First-principles data

1. Zn2GeSiAs4 [I-4]: DFT-PBEsol calculated bandgap energy 0.61 eV